{"formula": "Gd2NCl3", "sg": "Pbcn", "xc": "r2SCAN meta-GGA", "electron mass (along c) [m_e]": 8.7, "electron mass (along b) [m_e]": 19}
{"formula": "K₂YNpTe₄", "sg": "P2/m, No. 10", "xc": "r2SCAN+rVV10", "electron mass (along b) [m_e]": 0.48, "electron mass (at 4° from a) [m_e]": 0.55, "electron mass (at 4° from the normal to the ab plane) [m_e]": 0.78}